[r2SCAN+rVV10] hydroxylated (101) face of α-cristobalite SiO2 with 4.9 OH nm⁻² present as single silanols, gain peak (mostly the antisymmetric Si-O stretch of O bonded to two Si) in the infrared difference spectrum (after less before, reacting groups only, field normal to the surface, 20 cm-1 line width) of the step O-SiMe3* + SiH2Cl2 → O-SiH2Cl* + SiMe3Cl (earlier: SiMe3(NMe2) binds at O-H and loses NMe2 as HNMe2), simulation cell of 1.6 nm² (remark: such values missed their lab check in r2SCAN+rVV10; the product may have lower forms): vibrational frequency in the harmonic approximation = 1168 cm-1